First-principles data

Formula	Symmetry	Theory	Result
BaAg₂GeSe₃S	P1, triclinic	r2SCAN+rVV10	elastic constant (C11) 66.3 GPa; elastic constant (C12) 33.4 GPa; elastic constant (C13) 32.4 GPa; elastic constant (C22) 57.7 GPa; elastic constant (C23) 33.2 GPa; elastic constant (C33) 84.0 GPa
Cu5SnO4(BO3)2	P21/c	hybrid DFT (HSE06)	sizes of the largest moments within atomic spheres (Cu) 0.76 μB
Mg₂Ir₂P	P4/mbm, tetragonal	DFT (r2SCAN)	absorption of a small sphere in water (400 to 700 nm) 18 μm²/μm³; absorption of a small sphere in water (700 to 1350 nm) 8.3 μm²/μm³
Rb₂SrV₃F₁₂	C2/m, monoclinic	hybrid DFT (HSE06)	sizes of the largest moments within atomic spheres (V) 2.18 μB
Ti₄Co₅Al	P4/mmm, tetragonal	DFT (r2SCAN)	log moment slope with log volume 2.11; hydrostatic bulk modulus 164 GPa
UOIBr₂	C2/m, monoclinic	r2SCAN+rVV10	energy above hull 26 meV/atom; cohesive energy 4.56 eV/atom; density 5.90 g/cm³; formation energy with spin-orbit coupling -1.931 eV/atom
KGeAsSe₃	P2₁/m, monoclinic	r2SCAN+rVV10	mean electron mass 0.40 m_e
C₄H₇CdN₃O₆S	P1̄, triclinic	r2SCAN+rVV10 shifted to the HSE06 gap	refractive index at long wavelengths 1.72; electronic permittivity 2.96; refractive index at 589 nm 1.75; birefringence at long wavelengths 0.185; birefringence at 589 nm 0.205; Abbe number 33
Zr₂ON₂	P1, triclinic	DFT (r2SCAN)	shear modulus 98.7 GPa; Young's modulus 256 GPa; Poisson ratio 0.30; density 5.76 g/cm³; hydrostatic bulk modulus 212 GPa; universal anisotropy index 0.02
RhGeS	P2₁, monoclinic	DFT (r2SCAN)	energy of formation -0.59 eV/atom
NaCl-type mercury selenide	-	DFT (r2SCAN)	plasma frequency 5.20 eV; rms Fermi velocity 6.47 ×10⁵ m/s; resistivity times mean free path 13.7 ×10⁻¹⁶ Ω m²
NaLiB₂N₂H₁₀	P1̄, triclinic	r2SCAN+rVV10	elastic constant (C45) -2.2 GPa; elastic constant (C46) -1.2 GPa; elastic constant (C56) -2.2 GPa
Sr₂Pt₄SnAs₃	P4̄m2, tetragonal	DFT (r2SCAN)	energy of formation -0.80 eV/atom
α-Na₂CuP₂O₇	-	DFT (r2SCAN)	energy of formation -2.17 eV/atom
ScTi₂In	Ama2, orthorhombic	DFT (r2SCAN)	resistivity times mean free path along worst axis 44.6 ×10⁻¹⁶ Ω m²; spin polarisation of current 5 %
Sr2YbPaO6	R-3m	DFT (r2SCAN)	mean Bader basin volume (Sr) 19.2 Å³; mean Bader basin volume (Yb) 11.7 Å³; mean Bader basin volume (Pa) 15.4 Å³; mean Bader basin volume (O) 16.2 Å³